Computed values

According to r2SCAN, v(Cs)^0 (next to 3 F and 3 H) in Cs3H2F in P-3m1 (24-atom host supercell) has a net spin moment of the cell of 1 μB and a largest spin moment on one atom of 0.184 μB.
At the HSE06 level, Sr4HfTi3O11 in Pm shows a largest spin moment on one atom of 0.683 μB.
According to r2SCAN0, Cd2SnGeP3As in P1 has a computed band gap of 1.96 eV.
According to PBEsol+DMFT, FeCo2Ni2 in P-1 has a largest lasting moment of a d shell in the paramagnet of 1.829 μB and a largest instantaneous moment of a d shell of 2.391 μB.
According to rVV10, Ta6W6S12SbTe11 in P31m has a density of states within about 0.4 eV of the Fermi level of 0.520 states/eV per atom.
According to PBEsol+D3(BJ), CaB2N3H13 in P21/c has a computed widest gap near the Fermi level of 4.518 eV and a computed gap between filled and empty levels of 4.518 eV.
At the HSE06 level, a neutral Hf vacancy (site 1 of 3) in YHf5N6 in C2/m (36-atom cell) shows a density of states within about 0.4 eV of the Fermi level of 0.175 states/eV per atom.
According to M06-SX, Ga4Al4Te3SeS4 in P3m1 has a computed band gap of 1.82 eV.